First-principles data

Formula & Symmetry & Method & QTAIM atomic charge q(H) [e] \\
\hline
LiCoH3 & Pm-3m & r²SCAN & -0.44 \\